Calculated properties

Q: What does DFT-r2SCAN give for the holmium indium nitride Ho3InN (Pm-3m)?
A: The interband ε2 (3 eV) is 14 and the interband ε2 (5 eV) is 8.6.

Task: estimate the DFT-r2SCAN result for intermetallic YCo3Ni2 (P6/mmm).
Answer: interband ε2 (3 eV) 13 and interband ε2 (5 eV) 6.1